| Formula | Space group | Case | Method | Remark | Result |
|---|---|---|---|---|---|
| MnPt2Zn8 | Immm | (001) surface, 10.5 Å film | r²SCAN | not the ground state | D(E) averaged from about 0.2 eV below to about 0.2 eV above E_F 0.383 states/eV per atom; highest spin magnetic moment among all atomic sites 3.817 μ_B |
| rhombohedral Sc3Al3WO12 | R3 | neutral vacant Al site (VAl), simulation box of 38 atoms | GW (G0W0@r²SCAN) | - | calculated widest gap in the density of states around E_F 3.138 eV; calculated highest occupied to lowest unoccupied eigenvalue gap 3.138 eV |
| hexagonal Sc3Ru2PdIn3 | P-62m | (10-10) face, film thickness 13.2 Å | PBEsol+DMFT | - | max. long-lived d moment (PM state) 0.096 μ_B; highest instantaneous on-site magnetic moment of the d electrons 1.465 μ_B; m*/m_band 1.049 |
| hexagonal PdNi5 | P-62m | (10-10) face, film thickness 11.3 Å | LDA | - | work function Φ 4.43 eV |
| hexagonal ordered Hf0.25Zr0.75N | P-6m2 | - | r²SCAN+SOC | - | D(E) averaged from about 0.4 eV below to about 0.4 eV above E_F 0.254 states/eV per atom |
| orthorhombic Ir5Co3 | Cmmm | - | PBEsol | - | D(E) averaged from about 0.4 eV below to about 0.4 eV above E_F 1.333 states/eV per atom; spin polarisation near the Fermi level 0.46 %; highest spin magnetic moment among all atomic sites 1.142 μ_B |
| monoclinic SnPb2Cd2S5 | Cm | - | LDA (VWN) | - | calculated band-gap energy 0.42 eV |
| monoclinic ScBiS3 | P21/m | - | PBEsol | - | hole effective mass (harmonic mean over directions) 0.612 m_0; Voigt–Reuss–Hill shear modulus 17.46 GPa; modulus of elasticity (Hill average) 44.96 GPa; ν_VRH 0.288; aggregate compressional wave velocity V_P 3.539 km s⁻¹ |
| tetragonal AgCd2BSe4 | I-4 | - | PBEsol | - | bulk elastic modulus 65 GPa |
| trigonal Zr6VSb2 | P31m | - | LDA | - | D(E) averaged from about 0.4 eV below to about 0.4 eV above E_F 0.905 states/eV per atom |
| tetragonal CrFe2Rh | I4/mmm | (100) face, film thickness 5.4 Å | PBEsol | doubtful | D(E) averaged from about 0.2 eV below to about 0.2 eV above E_F 1.191 states/eV per atom; spin polarisation near the Fermi level -36.15 %; highest spin magnetic moment among all atomic sites 2.858 μ_B |
| rhombohedral Pd5Sn | R32 | - | PBEsol | - | mean atomic volume 15.3 Å³ per atom |